| crystal | case | functional | remark | shortest bond length In-O [Å] | longest bond length In-O [Å] | bond length In-F (to the adsorbate) [Å] |
|---|---|---|---|---|---|---|
| C-type (bixbyite) In2O3(111) without adsorbates | surface In atom (bonded to 5 O, and to F of the adsorbate; 0.9 Å below the adsorbate-free surface's top heavy atom; one of 2 alike) beside reacted SiF4 (split into F3Si (on O) and F (on In)), adsorbed at a surface density of 0.56 × 10¹⁴ per cm² | r2SCAN+rVV10 | other products may be lower | 2.11 | 2.35 | 2.21 |